Relaxed structures from a DFT study of atomic Al adsorbed on Al-terminated Al3Ta(110) precovered with 17.2 Al per nm²

They can include metastable forms and reference structures, such as a clean host or a free molecule. Learned potentials proposed many of the starting structures, and made any amorphous part.

A slab (Al91Ta18), relaxed in rev-vdW-DF2 with the first 48 atoms held:
109
Lattice="10.8783 0 0 -2.7196 12.8247 0 0 0 25" pbc="T T F"
Al 1.36 2.138 6
Al 4.079 2.138 6
Al 6.799 2.138 6
Al 9.518 2.138 6
Al -1.36 6.412 6
Al 1.36 6.412 6
Al 4.079 6.412 6
Al 6.799 6.412 6
Al -1.36 10.687 6
Al 1.36 10.687 6
Al 4.079 10.687 6
Al 6.799 10.687 6
Al 0 0 7.36
Ta 2.72 0 7.36
Al 5.439 0 7.36
Ta 8.159 0 7.36
Ta 0 4.275 7.36
Al 2.72 4.275 7.36
Ta 5.439 4.275 7.36
Al 8.159 4.275 7.36
Al 0 8.55 7.36
Ta 2.72 8.55 7.36
Al 5.439 8.55 7.36
Ta 8.159 8.55 7.36
Al 1.36 2.138 8.72
Al 4.079 2.138 8.72
Al 6.799 2.138 8.72
Al 9.518 2.138 8.72
Al -1.36 6.412 8.72
Al 1.36 6.412 8.72
Al 4.079 6.412 8.72
Al 6.799 6.412 8.72
Al -1.36 10.687 8.72
Al 1.36 10.687 8.72
Al 4.079 10.687 8.72
Al 6.799 10.687 8.72
Ta 0 0 10.079
Al 2.72 0 10.079
Ta 5.439 0 10.079
Al 8.159 0 10.079
Al 0 4.275 10.079
Ta 2.72 4.275 10.079
Al 5.439 4.275 10.079
Ta 8.159 4.275 10.079
Ta 0 8.55 10.079
Al 2.72 8.55 10.079
Ta 5.439 8.55 10.079
Al 8.159 8.55 10.079
Al 1.358 2.137 11.438
Al 4.081 2.135 11.439
Al 6.8 2.14 11.443
Al 9.517 2.141 11.443
Al 1.36 6.412 11.438
Al 4.081 6.414 11.437
Al 6.799 6.412 11.438
Al 9.517 6.411 11.437
Al -1.361 10.69 11.439
Al 1.362 10.688 11.438
Al 4.081 10.684 11.443
Al 6.798 10.685 11.443
Ta 8.159 0 12.737
Ta -0.002 4.276 12.736
Ta 5.441 4.271 12.735
Ta 2.722 8.549 12.736
Ta 8.158 8.554 12.735
Ta 2.72 0 12.765
Al 5.447 0 12.929
Al 10.871 0 12.93
Al 2.721 4.285 12.93
Al -0.001 8.54 12.93
Al 8.158 4.286 12.954
Al 5.441 8.539 12.954
Al 9.516 2.149 14.174
Al 1.362 2.153 14.165
Al 4.077 2.152 14.169
Al 6.802 2.152 14.173
Al 1.36 6.412 14.17
Al 4.085 6.418 14.164
Al 6.799 6.413 14.166
Al 9.514 6.407 14.164
Al -1.357 10.673 14.169
Al 1.358 10.672 14.165
Al 4.083 10.675 14.173
Al 6.797 10.673 14.174
Al 8.157 0 15.477
Al 2.718 0 15.593
Al -0.006 4.29 15.555
Al 5.449 4.309 15.562
Al 2.727 8.535 15.555
Al 8.15 8.516 15.562
Al 5.411 0.004 15.849
Al 2.728 4.314 15.845
Al -0.006 8.511 15.845
Al -2.695 12.821 15.854
Al 8.156 4.204 15.968
Al 5.443 8.621 15.967
Al 6.762 2.124 17.022
Al 9.559 2.122 17.025
Al 1.383 2.166 16.968
Al 4.063 2.175 16.968
Al 1.361 6.413 16.998
Al 4.089 6.435 16.985
Al 6.8 6.412 16.98
Al 9.512 6.39 16.985
Al -1.341 10.65 16.968
Al 1.339 10.659 16.969
Al 4.042 10.707 17.025
Al 6.839 10.696 17.022
Al 8.167 0 18.223

A slab (Al91Ta18), relaxed in rev-vdW-DF2 with the first 48 atoms held:
109
Lattice="10.8783 0 0 -2.7196 12.8247 0 0 0 25" pbc="T T F"
Al 1.36 2.138 6
Al 4.079 2.138 6
Al 6.799 2.138 6
Al 9.518 2.138 6
Al -1.36 6.412 6
Al 1.36 6.412 6
Al 4.079 6.412 6
Al 6.799 6.412 6
Al -1.36 10.687 6
Al 1.36 10.687 6
Al 4.079 10.687 6
Al 6.799 10.687 6
Al 0 0 7.36
Ta 2.72 0 7.36
Al 5.439 0 7.36
Ta 8.159 0 7.36
Ta 0 4.275 7.36
Al 2.72 4.275 7.36
Ta 5.439 4.275 7.36
Al 8.159 4.275 7.36
Al 0 8.55 7.36
Ta 2.72 8.55 7.36
Al 5.439 8.55 7.36
Ta 8.159 8.55 7.36
Al 1.36 2.138 8.72
Al 4.079 2.138 8.72
Al 6.799 2.138 8.72
Al 9.518 2.138 8.72
Al -1.36 6.412 8.72
Al 1.36 6.412 8.72
Al 4.079 6.412 8.72
Al 6.799 6.412 8.72
Al -1.36 10.687 8.72
Al 1.36 10.687 8.72
Al 4.079 10.687 8.72
Al 6.799 10.687 8.72
Ta 0 0 10.079
Al 2.72 0 10.079
Ta 5.439 0 10.079
Al 8.159 0 10.079
Al 0 4.275 10.079
Ta 2.72 4.275 10.079
Al 5.439 4.275 10.079
Ta 8.159 4.275 10.079
Ta 0 8.55 10.079
Al 2.72 8.55 10.079
Ta 5.439 8.55 10.079
Al 8.159 8.55 10.079
Al 1.358 2.148 11.426
Al 4.081 2.132 11.442
Al 9.507 2.147 11.435
Al 1.361 6.415 11.434
Al 4.085 6.417 11.433
Al 6.802 6.409 11.438
Al 9.516 6.408 11.438
Al -1.361 10.676 11.428
Al 1.361 10.693 11.442
Al 6.789 10.678 11.434
Al 6.793 2.133 11.454
Al 4.073 10.691 11.454
Ta 5.444 4.278 12.736
Ta 2.724 8.547 12.736
Ta 2.693 0 12.806
Ta 8.154 -0.001 12.782
Al 10.836 0.002 12.773
Ta 0.001 4.28 12.755
Ta 8.159 8.544 12.753
Al 2.734 4.333 12.909
Al 8.157 4.285 12.915
Al 0.015 8.486 12.913
Al 5.436 8.543 12.908
Al 5.424 0 13
Al 1.415 2.274 14.115
Al -1.303 10.551 14.12
Al 6.826 10.661 14.148
Al 4.109 2.218 14.167
Al 6.833 2.155 14.211
Al 9.549 2.165 14.15
Al -1.357 6.409 14.188
Al 1.361 6.412 14.187
Al 4.079 6.407 14.168
Al 6.8 6.417 14.172
Al 1.392 10.605 14.163
Al 4.114 10.669 14.215
Al 0.624 0.002 15.264
Al 8.553 0.005 15.628
Al 0.004 4.313 15.606
Al 5.429 4.295 15.564
Al 2.697 8.515 15.566
Al 8.16 8.52 15.602
Al 0.533 12.817 15.555
Al 8.132 4.374 15.784
Al 5.405 8.461 15.768
Al 2.725 4.284 15.884
Al 0 8.52 15.899
Al 3.157 12.816 15.973
Al 1.463 2.081 16.909
Al -1.262 10.737 16.905
Al 4.178 2.155 16.986
Al 6.844 2.292 17.037
Al 9.494 2.34 16.959
Al 1.345 6.398 16.999
Al 4.06 6.4 17.003
Al 6.774 6.412 17.002
Al 9.5 6.429 17.002
Al 6.768 10.49 16.959
Al 1.448 10.649 16.978
Al 4.115 10.518 17.05
Al 10.562 0.001 17.677

A slab (Al91Ta18), relaxed in rev-vdW-DF2 with the first 48 atoms held:
109
Lattice="10.8783 0 0 -2.7196 12.8247 0 0 0 25" pbc="T T F"
Al 1.36 2.138 6
Al 4.079 2.138 6
Al 6.799 2.138 6
Al 9.518 2.138 6
Al -1.36 6.412 6
Al 1.36 6.412 6
Al 4.079 6.412 6
Al 6.799 6.412 6
Al -1.36 10.687 6
Al 1.36 10.687 6
Al 4.079 10.687 6
Al 6.799 10.687 6
Al 0 0 7.36
Ta 2.72 0 7.36
Al 5.439 0 7.36
Ta 8.159 0 7.36
Ta 0 4.275 7.36
Al 2.72 4.275 7.36
Ta 5.439 4.275 7.36
Al 8.159 4.275 7.36
Al 0 8.55 7.36
Ta 2.72 8.55 7.36
Al 5.439 8.55 7.36
Ta 8.159 8.55 7.36
Al 1.36 2.138 8.72
Al 4.079 2.138 8.72
Al 6.799 2.138 8.72
Al 9.518 2.138 8.72
Al -1.36 6.412 8.72
Al 1.36 6.412 8.72
Al 4.079 6.412 8.72
Al 6.799 6.412 8.72
Al -1.36 10.687 8.72
Al 1.36 10.687 8.72
Al 4.079 10.687 8.72
Al 6.799 10.687 8.72
Ta 0 0 10.079
Al 2.72 0 10.079
Ta 5.439 0 10.079
Al 8.159 0 10.079
Al 0 4.275 10.079
Ta 2.72 4.275 10.079
Al 5.439 4.275 10.079
Ta 8.159 4.275 10.079
Ta 0 8.55 10.079
Al 2.72 8.55 10.079
Ta 5.439 8.55 10.079
Al 8.159 8.55 10.079
Al 1.369 2.147 11.434
Al 6.798 2.131 11.442
Al 9.519 2.148 11.428
Al -1.358 6.417 11.438
Al 1.356 6.415 11.437
Al 4.073 6.408 11.434
Al 6.797 6.41 11.435
Al -1.349 10.678 11.436
Al 4.078 10.693 11.443
Al 6.8 10.677 11.426
Al 4.085 2.133 11.455
Al 1.365 10.692 11.455
Ta 5.434 4.277 12.736
Ta 2.714 8.547 12.736
Al 0.042 -0.001 12.773
Ta 2.723 0.001 12.782
Ta 8.184 0 12.805
Ta 0 4.282 12.753
Ta 8.157 8.543 12.754
Al 2.722 4.282 12.908
Al 8.143 4.339 12.913
Al 0 8.541 12.914
Al 5.424 8.491 12.909
Al 5.454 0 12.998
Al 1.332 2.164 14.149
Al 9.46 2.275 14.119
Al 6.743 10.548 14.115
Al 4.043 2.154 14.217
Al 6.766 2.221 14.162
Al 1.358 6.408 14.171
Al 4.079 6.418 14.167
Al 6.797 6.412 14.187
Al 9.514 6.415 14.188
Al 4.049 10.607 14.166
Al -1.391 10.66 14.152
Al 1.325 10.671 14.212
Al 7.529 12.822 15.26
Al 7.622 0.008 15.554
Al -0.002 4.305 15.601
Al 5.46 4.31 15.565
Al 2.729 8.53 15.563
Al 8.155 8.511 15.605
Al -0.393 12.82 15.629
Al 2.754 4.366 15.767
Al 0.028 8.45 15.781
Al 8.158 4.308 15.897
Al 5.433 8.539 15.882
Al 5.001 0.009 15.982
Al 9.417 2.087 16.903
Al 6.693 10.745 16.907
Al 6.708 2.177 16.977
Al 1.39 2.337 16.96
Al -1.342 6.397 17.003
Al 1.383 6.413 17.003
Al 4.096 6.424 17.003
Al 6.811 6.426 17
Al -1.337 10.484 16.96
Al 1.312 10.532 17.037
Al 3.978 10.669 16.984
Al 4.041 2.308 17.05
Al 0.311 -0.001 17.672

A slab (Al91Ta18), relaxed in rev-vdW-DF2 with the first 48 atoms held:
109
Lattice="10.8783 0 0 -2.7196 12.8247 0 0 0 25" pbc="T T F"
Al 1.36 2.138 6
Al 4.079 2.138 6
Al 6.799 2.138 6
Al 9.518 2.138 6
Al -1.36 6.412 6
Al 1.36 6.412 6
Al 4.079 6.412 6
Al 6.799 6.412 6
Al -1.36 10.687 6
Al 1.36 10.687 6
Al 4.079 10.687 6
Al 6.799 10.687 6
Al 0 0 7.36
Ta 2.72 0 7.36
Al 5.439 0 7.36
Ta 8.159 0 7.36
Ta 0 4.275 7.36
Al 2.72 4.275 7.36
Ta 5.439 4.275 7.36
Al 8.159 4.275 7.36
Al 0 8.55 7.36
Ta 2.72 8.55 7.36
Al 5.439 8.55 7.36
Ta 8.159 8.55 7.36
Al 1.36 2.138 8.72
Al 4.079 2.138 8.72
Al 6.799 2.138 8.72
Al 9.518 2.138 8.72
Al -1.36 6.412 8.72
Al 1.36 6.412 8.72
Al 4.079 6.412 8.72
Al 6.799 6.412 8.72
Al -1.36 10.687 8.72
Al 1.36 10.687 8.72
Al 4.079 10.687 8.72
Al 6.799 10.687 8.72
Ta 0 0 10.079
Al 2.72 0 10.079
Ta 5.439 0 10.079
Al 8.159 0 10.079
Al 0 4.275 10.079
Ta 2.72 4.275 10.079
Al 5.439 4.275 10.079
Ta 8.159 4.275 10.079
Ta 0 8.55 10.079
Al 2.72 8.55 10.079
Ta 5.439 8.55 10.079
Al 8.159 8.55 10.079
Al 1.359 2.135 11.443
Al 4.078 2.14 11.439
Al 6.801 2.138 11.438
Al 9.519 2.134 11.442
Al -1.36 6.415 11.443
Al 1.358 6.416 11.443
Al 4.077 6.412 11.438
Al 6.8 6.41 11.439
Al -1.36 10.687 11.438
Al 1.358 10.686 11.437
Al 4.079 10.687 11.438
Al 6.8 10.689 11.437
Ta 2.719 0.004 12.735
Ta 8.16 -0.001 12.736
Ta 0 4.275 12.737
Ta 8.159 8.547 12.735
Ta 2.717 8.551 12.736
Ta 5.439 4.274 12.765
Al 2.712 4.275 12.931
Al 8.166 4.274 12.931
Al 5.44 8.559 12.931
Al 2.718 12.816 12.93
Al -0.001 8.56 12.954
Al 8.16 12.815 12.952
Al 1.358 2.123 14.173
Al 4.081 2.124 14.169
Al 6.797 2.122 14.165
Al 9.521 2.125 14.173
Al -1.358 6.427 14.174
Al 1.356 6.424 14.175
Al 4.08 6.426 14.165
Al 6.796 6.426 14.169
Al -1.36 10.687 14.165
Al 1.354 10.682 14.162
Al 4.079 10.687 14.169
Al 6.803 10.691 14.163
Al -0.003 4.273 15.476
Al 5.437 4.274 15.592
Al 2.712 8.564 15.554
Al 8.167 8.581 15.561
Al -0.007 12.79 15.561
Al 5.442 12.809 15.555
Al 5.445 8.585 15.846
Al 2.712 12.786 15.844
Al 2.742 4.269 15.855
Al 8.132 4.275 15.855
Al 0.003 0.061 15.954
Al -0.004 8.476 15.966
Al 1.397 2.14 17.015
Al 4.096 2.1 16.968
Al 6.776 2.107 16.969
Al 9.481 2.146 17.019
Al 1.396 6.394 17.028
Al 4.099 6.439 16.969
Al 6.782 6.446 16.969
Al 9.481 6.399 17.024
Al -1.359 10.684 16.979
Al 1.352 10.662 16.983
Al 4.079 10.685 16.997
Al 6.806 10.708 16.985
Al 0 4.269 18.223
